Simulation summary

At the r2SCAN+rVV10 level, Ca2SnS4 in I-4, #82 shows an E_f of -1.4 eV/atom.

At the HSE06 level, Na3Si3N5 in Cm, #8 shows an E_f of -0.8 eV/atom.

At the r2SCAN level, NaFeO3 in Cmcm, #63 shows an E_f of -1.4 eV/atom.

At the r2SCAN+rVV10 level, BiRh3S6 in P21/c shows an E_f of -0.6 eV/atom.

According to r2SCAN, CoNi2Ge2 in P2_1/m, #11 has an E_f of -0.2 eV/atom.

According to r2SCAN+rVV10, Ni6GaAs5 in Pmmn has an E_f of -0.3 eV/atom.

According to r2SCAN+rVV10, B1 cesium hydride has an E_f of -0.3 eV/atom. As measured, it has a formation enthalpy of -12 kcal/mol (298 K).

According to r2SCAN, FeGa2Al in P2/m, #10 has an E_f of -0.1 eV/atom.